DFT results

At the r²SCAN level, the Ta4GeB (001) surface (P4/mcc) shows a surface energy σ of 2.68 J/m².
According to GGA-PBEsol, the (110) surface of Au2HfIn (Fm-3m) has a surface energy σ of 1.21 J/m².
According to r²SCAN, the (001) surface of Cu13Al3 (P4/mmm) has a surface energy σ of 1.72 J/m².
According to r²SCAN, the Sn2Cu2Y (112) surface (P4/nmm) has a surface energy σ of 0.91 J/m².
At the r²SCAN level, the CuLa4 (121) surface (I4/m) shows a surface energy σ of 0.78 J/m².
At the r2SCAN+rVV10 level, the NbTiBi3O9 (112) surface (P21) shows a surface energy σ of 1.06 J/m².
At the r2SCAN+rVV10 level, the Sr2NI (0001) surface (R-3m) shows a surface energy σ of 0.55 J/m².
According to r²SCAN, the MgAs2O4 (110) surface (P42/mbc) has a surface energy σ of 0.36 J/m².